formula	space group	case	functional	remark	result
Cd3SnSeTe3	R3m	-	GGA-PBEsol	-	calculated band gap 0.51 eV
rhombohedral Hf2 In2 N1	R-3m	on the lattice of Ti2In2N	GGA-PBEsol	-	density of states within about 0.2 eV of the Fermi level 0.363 states/eV per atom
orthorhombic Ag1 Cu1 Fr2 O4	Amm2	+3% uniaxial strain along [100], other dimensions held	DD-r2SCANH	-	calculated smallest direct gap 4.016 eV
orthorhombic ordered W0.5Mo0.5Pt	Pmmm	-	PET-OMat-S (machine-learned potential)	-	formation energy -0.23 eV per atom
rhombohedral ordered Hf0.5Zr0.5Ge	R-3m	on the lattice of HfTiGe2	BEEF-vdW	-	density of states within about 0.2 eV of the Fermi level 0.232 states/eV per atom; mean Fermi velocity 4.771 10⁵ m/s
InGa4P5	R3m	-2% uniaxial strain along [0001]	r²SCAN	without LO-TO splitting	highest zone-center phonon frequency 398 cm⁻¹
tetragonal Au2 Co1 Sc3	P4/mmm	on the lattice of Sc3CoPd2	BLYP	-	density of states within about 0.2 eV of the Fermi level 0.847 states/eV per atom
tetragonal Cl4 F2 K2 Mn1	I4/mmm	-	GW (G0W0 from HSE06)	-	calculated band gap 4.05 eV
tetragonal Rh4 W1	I4/mmm	-	LAK	-	formation energy -0.06 eV per atom
cubic Ag4 Bi1 Cu4 Sb3	P-43m	-	MACE-MPA-0 (machine-learned potential)	-	shear modulus (Hill average) 17.96 GPa; Young's modulus (Hill average) 49.51 GPa; highest zone-centre vibration of the computed cell 160.9 cm⁻¹; energy of mixing from AgCuSb and AgCuBi in the F-43m structure 0.818 meV/atom; Poisson's ratio (Hill average) 0.379; longitudinal speed of sound in a polycrystal 3.293 km/s
MgNi2Ga	P4/mmm	-	GGA-PBEsol	without LO-TO splitting	highest zone-center phonon frequency 296 cm⁻¹
triclinic ordered Sr0.5Ca0.5Sb2	P-1	-1% biaxial strain in the (001) plane	HISS	-	energy relative to the unstrained cell 1.741 meV/atom; mean in-plane stress, positive in tension -0.891 GPa